Compound & Case & Method & Remark & Result \\
\hline
reaction Ni(CH3NC(CH3)NCH2)(Me-amd)* → Ni(Me-amd)* + CH3NC(CH3)NCH2* on Al-terminated NiAl(100) & Me-amd: N,N'-dimethylacetamidinate & optB88-vdW//rev-vdW-DF2 & this method puts whole depositions too far uphill & ΔE$_{rxn}$ (species adsorbed separately) -0.58 eV \\
CH$_{3}$CH$_{2}$I* → CH$_{3}$CHI* + H* on ethylbenzene-precovered Ru(0001) (1.3 molecules/nm²) & 1.59 nm² cell, PhEt: ethylbenzene & rev-vdW-DF2 & not checked against measurements; an adsorbed state may be short-lived & ΔE$_{rxn}$ (species adsorbed separately) 1.37 eV \\
reaction AlH(CH3)2* → AlH(CH3)* + CH3* on Al-terminated γ-TiAl(110) precovered with 17.5 Al per nm² & 1.37 nm² cell & optB88-vdW//rev-vdW-DF2 & this method puts whole depositions too far uphill; an adsorbed state may be short-lived & ΔE$_{rxn}$ (species adsorbed separately) 0.17 eV \\
bixbyite Y$_{2}$O$_{3}$(111) ALD starting surface with 3.1 bridging hydroxyls (OH) per nm² & reaction O-H* + Si2Cl6 → O-Si(SiCl3)Cl2* + HCl (first ligand exchange; SiCl3 = trichlorosilyl), 1.94 nm² cell & r2SCAN+rVV10 & not checked against measurements; other bonds change too & reaction energy from separated reactants to separated products -2.11 eV; reaction energy ΔE, separated reactants → adsorbed products (before desorption) -2.48 eV; ΔE$_{des}$ of the gaseous product 0.37 eV \\
otherwise clean AlN(10$\bar{1}$0) surface & reaction NH2* + H* → NH* + H2(g) (elimination from an adsorbed fragment; the group's H leaves with the other site's H) at two bonded surface atoms (Al-NH2 and N-H), 1.23 nm² cell & rev-vdW-DF2//r2SCAN+rVV10 & not checked against measurements; the initial surface has a lower form; the surface rearranged as it relaxed & best-site reaction energy, products separated 3.66 eV \\
(2×1)-O/Mo(110) with 1/2 ML of O at 3-fold sites & reaction MoO2Cl2 → MoO2Cl* + Cl* (dissociative adsorption), 1.12 nm² cell & r2SCAN+rVV10 & not checked against measurements; other bonds change too; the path was followed in a higher electronic state & energy of the product relative to the separated reactants -2.76 eV \\
hydroxylated α-Al2O3(0001), with 15.3 bridging OH per nm² & reaction O-H* + VCl4 → O-VCl3* + HCl (first ligand exchange), 1.37 nm² cell & HSE06-D3(BJ)//r2SCAN+rVV10 & not checked against measurements & energy of reaction from isolated reactants to isolated products, at the best site identified -1.69 eV \\
N$_{2}$O* → NO* + N* on acac-precovered Ir(111) (3.1 acac/nm²) & 1.61 nm² cell, acac: acetylacetonate & RPBE//rev-vdW-DF2 & not checked against measurements; an adsorbed state may be short-lived; the layer rearranges into a lower form than its reference; the layer has a lower arrangement that the search missed; the search may have missed a lower arrangement of the layer & ΔE$_{rxn}$ (species adsorbed separately) -0.72 eV \\
the reaction CH3NCH2* → CH3NCH* + H* on Co/Si-terminated CoSi2(110) & - & RPBE//rev-vdW-DF2 & not checked against measurements & ΔE$_{rxn}$ (species adsorbed separately) 0.26 eV \\
H abstraction from NH$_{3}$* by Me-amd* yielding NH$_{2}$* and HMe-amd* on the (0001) surface of cobalt & HMe-amd: N,N'-dimethylacetamidine, Me-amd: N,N'-dimethylacetamidinate & RPBE//rev-vdW-DF2 & not checked against measurements & ΔE$_{rxn}$ (species adsorbed separately) 0.67 eV \\
otherwise clean InN(10-10) & reaction CH3* + H* → CH2* + H2(g) (elimination from an adsorbed fragment; the group's H leaves with the other site's H, and its C atom bonds to that site) at two bonded surface atoms (In-CH3 and N-H), 1.61 nm² cell & rev-vdW-DF2//r2SCAN+rVV10 & not checked against measurements; other bonds change too & E$_{rxn}$ to fully separated products 1.73 eV; reaction energy to the adsorbed products, before desorption 1.67 eV; ΔE$_{des}$ of the gaseous product 0.06 eV \\
decomposition AlH(CH$_{3}$)$_{2}$* → AlH(CH$_{3}$)* + CH$_{3}$* on CuAl(001) in its η2 phase (Al/Cu-terminated, axes b < c < a) & - & optB88-vdW//rev-vdW-DF2 & this method puts whole depositions too far uphill & ΔE$_{rxn}$ (species adsorbed separately) -0.39 eV \\
the reaction cyclo[CCCCCHCH]* → CCCHCHCC* on Si/Ti-terminated Ti5Si3(0001) & - & optB88-vdW//rev-vdW-DF2 & not checked against measurements; the program warned about an electronic state & ΔE$_{rxn}$ (species adsorbed separately) -0.50 eV \\
4H-SiC(000$\bar{1}$) surface with each topmost C atom terminated by one F atom & etch step (*Si)3CF + HF(g) → (*Si)2CHF + *SiF (HF breaking the C-Si back bond), 0.98 nm² cell & HSE06-D3(BJ)//r2SCAN+rVV10 & not checked against measurements; on the hexagonally stacked one of this polytype's two terraces; other bonds change too & E(product) − E(separated reactants) 2.61 eV \\
reaction H2* → 2 H* on Ni-terminated δ-Ni2Si(100) (axes b < a < c) precovered with 5.7 SiCl per nm² & 1.05 nm² cell & optB88-vdW//rev-vdW-DF2 & not checked against measurements & ΔE$_{rxn}$ (species adsorbed separately) -0.07 eV \\
dissociation step Al(N(CH$_{3}$)$_{2}$)2Cl(ad) → Al(N(CH$_{3}$)$_{2}$)2(ad) + Cl(ad) on the Al/Ru-terminated RuAl(110) slab & - & rev-vdW-DF2 & this method puts whole depositions too far uphill & ΔE$_{rxn}$ (species adsorbed separately) 0.40 eV \\